First-principles data

r2SCAN+rVV10 with HSE06 band edges run on ordered Hg0.25Zn0.75Te (space group Pmn21, no. 31), Te on the Zn site, 2a (0, 0.83, 0.5) finished: number of unpaired electrons (q = +2) = 0.00, number of unpaired electrons (q = +1) = 1, number of unpaired electrons (q = 0) = 0.00, number of unpaired electrons (q = -2) = 0.00
r2SCAN with HSE06 band edges run on CuPt-ordered GaAs0.5P0.5 (space group R3m, no. 160), substitutional Cr on the Ga site, 3a (0, 0, 0) finished: number of unpaired electrons (q = +1) = 2, number of unpaired electrons (q = 0) = 3, number of unpaired electrons (q = -1) = 4, number of unpaired electrons (q = -2) = 5
r2SCAN with HSE06 band edges run on YWN3 (space group C2/c, no. 15), N vacancy, Wyck. 8f, x/a = 0.13, y/b = 0.24, z/c = 0.15 (remark: further charges may be stable) finished: number of unpaired electrons (q = +2) = 1, number of unpaired electrons (q = +1) = 0.00, number of unpaired electrons (q = 0) = 1
r2SCAN+rVV10 with HSE06 band edges run on BaAgTeF (space group P4/nmm, no. 129), F self-interstitial finished: number of unpaired electrons (q = 0) = 1, number of unpaired electrons (q = -1) = 0.00
r2SCAN+rVV10 with HSE06 band edges run on anti-Ruddlesden–Popper Ca4Bi2O, substitutional vanadium on the Ca site, Wyckoff position 4c at (0, 0.5, 0) finished: number of unpaired electrons (q = 0) = 3
r2SCAN with HSE06 band edges run on SbP5O14 (space group Pnma), N on O's site, site 8d at 0.12 0.5 0.68 finished: number of unpaired electrons (q = 0) = 1, number of unpaired electrons (q = -1) = 0.00
r2SCAN with HSE06 band edges run on ordered In0.75Al0.25P (space group P-43m, no. 215), P on the Al site finished: number of unpaired electrons (q = +2) = 0.00, number of unpaired electrons (q = +1) = 1, number of unpaired electrons (q = 0) = 0.00, number of unpaired electrons (q = -1) = 1
r2SCAN with HSE06 band edges run on HfGe2O6 (space group C2/c, no. 15), Ge on the Hf site finished: number of unpaired electrons (q = +1) = 1, number of unpaired electrons (q = 0) = 0.00, number of unpaired electrons (q = -2) = 0.00
r2SCAN with HSE06 band edges run on BaZnP2O7 (space group P-1), Zn on Ba's site finished: number of unpaired electrons (q = +1) = 1, number of unpaired electrons (q = 0) = 0.00, number of unpaired electrons (q = -1) = 1, number of unpaired electrons (q = -2) = 0.00
r2SCAN with HSE06 band edges run on Mg3TeO6 (space group R-3, no. 148), Mg vacancy finished: number of unpaired electrons (q = -1) = 1, number of unpaired electrons (q = -2) = 0.00
r2SCAN with HSE06 band edges run on PbAs2O6 (space group P-31m, no. 162), O self-interstitial finished: number of unpaired electrons (q = +1) = 1, number of unpaired electrons (q = 0) = 0.00, number of unpaired electrons (q = -1) = 1, number of unpaired electrons (q = -2) = 0.00
r2SCAN with HSE06 band edges run on Mg3Al14O24 (space group Cm, no. 8), substitutional Ni on the Mg site, 2a (0.17, 0, 0.42) (remark: further charges may be stable) finished: number of unpaired electrons (q = +1) = 3, number of unpaired electrons (q = 0) = 2, number of unpaired electrons (q = -1) = 1